monoclinic CdZn3S2Se2 in Pm by Stillinger-Weber (force field) -> atomic volume 22.5 Å^3/atom
monoclinic Sn2HfGeSi2N8 in Pm by GLLB-SC -> conduction-band effective mass 0.33 m₀
sinoite (Si2N2O), (110) surface, t_film = 14.2 Å by PBE -> calculated lowest direct bandgap 3.824 eV
In2GaAsSb2 in Imm2 by PBE (remark: without LO-TO splitting) -> highest Γ-point phonon frequency 210 cm^-1
orthorhombic CoMnSi in Pnma by r2SCAN -> DOS near EF (about ±0.4 eV) 0.400 states/eV per atom, spin polarisation near the Fermi level -34.39 %, largest atomic spin magnetic moment 3.113 Bohr magnetons; vs experimental value: ordered moment = 3 μB (TiNiSi type, for Mn, approximate)
tetragonal SnHfCaBaO6 in I-4 by r²SCAN+D3(BJ)-ATM (remark: doubtful) -> reciprocal of the direction-averaged inverse hole effective mass 1.609 m₀
tetragonal RuSrBaO4 in I4mm by PBE -> DOS near EF (about ±0.4 eV) 0.526 states/eV per atom
epsilon-Cu3Sb, (100) surface, t_film = 4.3 Å by PBE -> surface energy γ 0.77 J m⁻²
orthorhombic ZnMg3S3O in Amm2, neutral magnesium on the zinc site, 32-atom cell, μi = μi(pure element) by PBEsol -> energy of formation -1.03 eV
W, (001)-oriented slab, slab thickness of about 8 Å by PBEsol -> work function 4.43 eV
C40 NbSi2 in P6222, (0001) surface, t_film = 6.6 Å by LDA -> work function 4.30 eV; vs experimental value: NbSi2 (P6222): work function = 4.2 eV
hexagonal ordered Sn0.5Ge0.5 in P63mc, gallium substitutional on tin, substituted fraction x = 1/18 by LDA -> DOS near EF (about ±0.4 eV) 0.110 states/eV per atom
cubic Cd2Zr in Fd-3m, gold substitutional on cadmium, substituted fraction x = 1/16 by PBE (remark: doubtful) -> DOS near EF (about ±0.4 eV) 1.070 states/eV per atom
Sn3HfS6Se2, free-standing 2D crystal by SCAN (remark: doubtful: it includes the strain energy of another functional's geometry) -> E_form -0.68 eV per atom
2H-CuGaO2 in P63/mmc by LDA -> unit-cell parameter a 2.936 angstrom, lattice parameter c 11.28 angstrom, ρ 6.519 g/cm^3, mean distance to the closest neighbouring atom 1.855 angstrom, minimum atomic pair distance r_min 1.817 angstrom; vs experimental value: CuGaO2 (R-3m): density = 6.034 g/cm³ (X-ray)
LaIr3 in R-3m by rev-vdW-DF2 -> atomic volume 18.7 Å^3/atom